Computed values

Calculations on monoclinic Mg₂Zn₄Se₄TeS (space group Cm, no. 8) with HSE06 hybrid DFT yield an excess enthalpy over a mechanical mixture of Imm2 MgZn₂Se₂Te and Imm2 MgZn₂Se₂S of 9.043 meV atom⁻¹.